Simulation summary

LiBe5NOF12 [Cm, monoclinic], element: N by BSE on r2SCAN → Bethe-Salpeter exciton binding energy Eb of the first N 1s absorption peak 10 eV, nitrogen K-edge XANES linear dichroic signal 16.63 Mb